Simulation summary

Calculations on β′-CuZn with LAK (remark: not checked against measurements) yield a ballistic conductance per area (across the (001) plane) of 1.03 ×10¹⁵ S/m², a ballistic conductance per area (across the (110) plane) of 1.02 ×10¹⁵ S/m², a ballistic conductance per area (across the (111) plane) of 1.08 ×10¹⁵ S/m² and a ballistic conductance per area (mean over all planes) of 1.04 ×10¹⁵ S/m².
Calculations on ScOs2 (P63/mmc) with HSE06 (remark: not checked against measurements) yield a ballistic conductance per area (across the (0001) plane) of 0.899 ×10¹⁵ S/m², a ballistic conductance per area (across the (10-10) plane) of 0.431 ×10¹⁵ S/m², a ballistic conductance per area (across the (11-20) plane) of 0.442 ×10¹⁵ S/m², a ballistic conductance per area (across the (10-11) plane) of 0.616 ×10¹⁵ S/m² and a ballistic conductance per area (mean over all planes) of 0.646 ×10¹⁵ S/m².
Calculations on SrIn3 (P63/mmc) (at the r2SCAN equilibrium geometry) with PBEsol yield a ballistic conductance per area (across the (0001) plane) of 0.632 ×10¹⁵ S/m², a ballistic conductance per area (across the (10-10) plane) of 0.440 ×10¹⁵ S/m², a ballistic conductance per area (across the (11-20) plane) of 0.457 ×10¹⁵ S/m² and a ballistic conductance per area (across the (10-11) plane) of 0.599 ×10¹⁵ S/m².
With r²SCAN + SOC, we obtain for TiAs (P63/mmc) (at the r2SCAN equilibrium geometry) a ballistic conductance per area (across the (0001) plane) of 0.249 ×10¹⁵ S/m², a ballistic conductance per area (across the (10-10) plane) of 0.330 ×10¹⁵ S/m², a ballistic conductance per area (across the (11-20) plane) of 0.339 ×10¹⁵ S/m² and a ballistic conductance per area (across the (10-11) plane) of 0.327 ×10¹⁵ S/m².
Calculations on YCuPb (P63mc) (r2SCAN structure) with LAK yield a ballistic conductance per area (across the (0001) plane) of 0.0654 ×10¹⁵ S/m², a ballistic conductance per area (across the (10-10) plane) of 0.104 ×10¹⁵ S/m², a ballistic conductance per area (across the (11-20) plane) of 0.107 ×10¹⁵ S/m² and a ballistic conductance per area (across the (10-11) plane) of 0.0980 ×10¹⁵ S/m².
Calculations on TaNiAs (Pnma) (DFT-r2SCAN optimised structure, b_0 < a_0 < c_0) with r²SCAN + SOC yield a ballistic conductance per area (across the (111) plane) of 0.0916 ×10¹⁵ S/m².
With r2SCAN, we obtain for PdTl2 (I4/mcm) (r2SCAN structure) a ballistic conductance per area (across the (001) plane) of 0.453 ×10¹⁵ S/m², a ballistic conductance per area (across the (100) plane) of 0.521 ×10¹⁵ S/m², a ballistic conductance per area (across the (110) plane) of 0.501 ×10¹⁵ S/m², a ballistic conductance per area (across the (101) plane) of 0.473 ×10¹⁵ S/m² and a ballistic conductance per area (across the (111) plane) of 0.498 ×10¹⁵ S/m².
With r2SCAN, we obtain for B2 ScRu (Pm-3m) (remark: not checked against measurements) a ballistic conductance per area (across the (001) plane) of 1.03 ×10¹⁵ S/m², a ballistic conductance per area (across the (110) plane) of 1.17 ×10¹⁵ S/m², a ballistic conductance per area (across the (111) plane) of 1.22 ×10¹⁵ S/m² and a ballistic conductance per area (mean over all planes) of 1.15 ×10¹⁵ S/m².
Calculations on antiperovskite Ni3CdN (at the r2SCAN equilibrium geometry) with r2SCAN yield a ballistic conductance per area (across the (001) plane) of 0.556 ×10¹⁵ S/m², a ballistic conductance per area (across the (110) plane) of 0.549 ×10¹⁵ S/m² and a ballistic conductance per area (across the (111) plane) of 0.543 ×10¹⁵ S/m².
With r²SCAN + SOC, we obtain for Mg2Pb (Pnma) (DFT-r2SCAN optimised structure, b_0 < a_0 < c_0) a ballistic conductance per area (across the (001) plane) of 0.215 ×10¹⁵ S/m², a ballistic conductance per area (across the (100) plane) of 0.249 ×10¹⁵ S/m², a ballistic conductance per area (across the (010) plane) of 0.250 ×10¹⁵ S/m², a ballistic conductance per area (across the (110) plane) of 0.255 ×10¹⁵ S/m², a ballistic conductance per area (across the (101) plane) of 0.240 ×10¹⁵ S/m² and a ballistic conductance per area (across the (011) plane) of 0.246 ×10¹⁵ S/m².
With r2SCAN, we obtain for Hf2CuGe4 (Cmcm) (r2SCAN cell and atomic positions, with b > a > c) a ballistic conductance per area (across the (111) plane) of 0.362 ×10¹⁵ S/m².
Calculations on half-Heusler MgCuBi (at the r2SCAN equilibrium geometry) with HSE06 yield a ballistic conductance per area (across the (001) plane) of 0.208 ×10¹⁵ S/m², a ballistic conductance per area (across the (110) plane) of 0.212 ×10¹⁵ S/m² and a ballistic conductance per area (across the (111) plane) of 0.216 ×10¹⁵ S/m².
With PBEsol, we obtain for LuAl (Pbcm) (r2SCAN cell and atomic positions, with b > a > c) a ballistic conductance per area (across the (111) plane) of 0.381 ×10¹⁵ S/m².
Calculations on Ti2Rh6B (Fm-3m) (at the r2SCAN equilibrium geometry) with LAK yield a ballistic conductance per area (across the (001) plane) of 0.675 ×10¹⁵ S/m², a ballistic conductance per area (across the (110) plane) of 0.671 ×10¹⁵ S/m² and a ballistic conductance per area (across the (111) plane) of 0.696 ×10¹⁵ S/m².
With HSE06, we obtain for CaNi2Si2 (I4/mmm) (at the r2SCAN equilibrium geometry) a ballistic conductance per area (across the (001) plane) of 0.675 ×10¹⁵ S/m², a ballistic conductance per area (across the (100) plane) of 0.830 ×10¹⁵ S/m², a ballistic conductance per area (across the (110) plane) of 0.795 ×10¹⁵ S/m², a ballistic conductance per area (across the (101) plane) of 0.832 ×10¹⁵ S/m² and a ballistic conductance per area (across the (111) plane) of 0.806 ×10¹⁵ S/m².
Calculations on V2B3 (Cmcm) with TASK (remark: not checked against measurements) yield a ballistic conductance per area (across the (111) plane) of 0.764 ×10¹⁵ S/m² and a ballistic conductance per area (mean over all planes) of 0.739 ×10¹⁵ S/m².
Calculations on MgZn2-type CsNa2 (at the r2SCAN equilibrium geometry) with PBEsol yield a ballistic conductance per area (across the (0001) plane) of 0.182 ×10¹⁵ S/m², a ballistic conductance per area (across the (10-10) plane) of 0.204 ×10¹⁵ S/m², a ballistic conductance per area (across the (11-20) plane) of 0.205 ×10¹⁵ S/m² and a ballistic conductance per area (across the (10-11) plane) of 0.219 ×10¹⁵ S/m².
With LAK, we obtain for ScAu2 (I4/mmm) (at the r2SCAN equilibrium geometry) a ballistic conductance per area (across the (001) plane) of 0.430 ×10¹⁵ S/m², a ballistic conductance per area (across the (100) plane) of 0.447 ×10¹⁵ S/m², a ballistic conductance per area (across the (110) plane) of 0.487 ×10¹⁵ S/m², a ballistic conductance per area (across the (101) plane) of 0.461 ×10¹⁵ S/m² and a ballistic conductance per area (across the (111) plane) of 0.480 ×10¹⁵ S/m².
Calculations on C15 Al2Y with HSE06 (remark: not checked against measurements) yield a ballistic conductance per area (across the (001) plane) of 0.403 ×10¹⁵ S/m², a ballistic conductance per area (across the (110) plane) of 0.413 ×10¹⁵ S/m², a ballistic conductance per area (across the (111) plane) of 0.407 ×10¹⁵ S/m² and a ballistic conductance per area (mean over all planes) of 0.413 ×10¹⁵ S/m².
With HSE06, we obtain for IrPdB (Fdd2) (r2SCAN cell and atomic positions, with b > a > c) a ballistic conductance per area (across the (001) plane) of 0.466 ×10¹⁵ S/m², a ballistic conductance per area (across the (100) plane) of 0.458 ×10¹⁵ S/m², a ballistic conductance per area (across the (010) plane) of 0.277 ×10¹⁵ S/m², a ballistic conductance per area (across the (110) plane) of 0.405 ×10¹⁵ S/m², a ballistic conductance per area (across the (101) plane) of 0.465 ×10¹⁵ S/m² and a ballistic conductance per area (across the (011) plane) of 0.426 ×10¹⁵ S/m².
Calculations on Y3Rh2Si3 (Cmcm) (r2SCAN structure, axes a < b < c) with PBEsol yield a ballistic conductance per area (across the (001) plane) of 0.222 ×10¹⁵ S/m², a ballistic conductance per area (across the (100) plane) of 0.327 ×10¹⁵ S/m², a ballistic conductance per area (across the (010) plane) of 0.255 ×10¹⁵ S/m², a ballistic conductance per area (across the (110) plane) of 0.321 ×10¹⁵ S/m², a ballistic conductance per area (across the (101) plane) of 0.328 ×10¹⁵ S/m² and a ballistic conductance per area (across the (011) plane) of 0.256 ×10¹⁵ S/m².
With HSE06, we obtain for 4H-Ag (P63/mmc) (r2SCAN structure) a ballistic conductance per area (across the (0001) plane) of 0.849 ×10¹⁵ S/m², a ballistic conductance per area (across the (10-10) plane) of 0.853 ×10¹⁵ S/m², a ballistic conductance per area (across the (11-20) plane) of 0.908 ×10¹⁵ S/m² and a ballistic conductance per area (across the (10-11) plane) of 0.856 ×10¹⁵ S/m².
With PBEsol, we obtain for CsCl-type CaPd (at the r2SCAN equilibrium geometry) a ballistic conductance per area (across the (001) plane) of 0.406 ×10¹⁵ S/m², a ballistic conductance per area (across the (110) plane) of 0.456 ×10¹⁵ S/m² and a ballistic conductance per area (across the (111) plane) of 0.465 ×10¹⁵ S/m².
Calculations on MoSn2 (P6222) (at the r2SCAN equilibrium geometry) with PBEsol yield a ballistic conductance per area (across the (0001) plane) of 0.153 ×10¹⁵ S/m², a ballistic conductance per area (across the (10-10) plane) of 0.279 ×10¹⁵ S/m², a ballistic conductance per area (across the (11-20) plane) of 0.278 ×10¹⁵ S/m² and a ballistic conductance per area (across the (10-11) plane) of 0.274 ×10¹⁵ S/m².
With LAK, we obtain for Heusler Pd2ZrAl (Fm-3m) (at the r2SCAN equilibrium geometry) (remark: the lattice has imaginary phonons at 295 K in one or more functionals) a ballistic conductance per area (across the (001) plane) of 0.583 ×10¹⁵ S/m², a ballistic conductance per area (across the (110) plane) of 0.646 ×10¹⁵ S/m² and a ballistic conductance per area (across the (111) plane) of 0.689 ×10¹⁵ S/m².
Calculations on YPt2Si (Pnma) (r2SCAN structure, axes c < b < a) with r²SCAN + SOC yield a ballistic conductance per area (across the (111) plane) of 0.285 ×10¹⁵ S/m².
With PBEsol, we obtain for BaPtAs2 (Cmcm) (r2SCAN cell and atomic positions, with b > a > c) a ballistic conductance per area (across the (001) plane) of 0.408 ×10¹⁵ S/m², a ballistic conductance per area (across the (100) plane) of 0.367 ×10¹⁵ S/m², a ballistic conductance per area (across the (010) plane) of 0.193 ×10¹⁵ S/m², a ballistic conductance per area (across the (110) plane) of 0.360 ×10¹⁵ S/m², a ballistic conductance per area (across the (101) plane) of 0.417 ×10¹⁵ S/m² and a ballistic conductance per area (across the (011) plane) of 0.401 ×10¹⁵ S/m².
Calculations on B2 MgPd (at the r2SCAN equilibrium geometry) with LAK (remark: the lattice has imaginary phonons at 295 K in one or more functionals) yield a ballistic conductance per area (across the (001) plane) of 0.859 ×10¹⁵ S/m², a ballistic conductance per area (across the (110) plane) of 0.898 ×10¹⁵ S/m² and a ballistic conductance per area (across the (111) plane) of 0.971 ×10¹⁵ S/m².
With HSE06, we obtain for Ag3Sb (Pmmn) (crystal structure from r2SCAN, cell edges a, c, b in order of increasing length) a ballistic conductance per area (across the (111) plane) of 0.224 ×10¹⁵ S/m².
Calculations on SrOs2P2 (I4/mmm) (at the r2SCAN equilibrium geometry) with LAK yield a ballistic conductance per area (across the (001) plane) of 0.272 ×10¹⁵ S/m², a ballistic conductance per area (across the (100) plane) of 0.412 ×10¹⁵ S/m², a ballistic conductance per area (across the (110) plane) of 0.395 ×10¹⁵ S/m², a ballistic conductance per area (across the (101) plane) of 0.403 ×10¹⁵ S/m² and a ballistic conductance per area (across the (111) plane) of 0.389 ×10¹⁵ S/m².
Calculations on TiPdSi (Pnma) (DFT-r2SCAN optimised structure, b_0 < a_0 < c_0) with r²SCAN + SOC yield a ballistic conductance per area (across the (111) plane) of 0.0733 ×10¹⁵ S/m².
Calculations on rubidium-intercalated graphite (RbC8) (r2SCAN-relaxed structure, a < b < c) with r2SCAN yield a ballistic conductance per area (across the (111) plane) of 0.406 ×10¹⁵ S/m².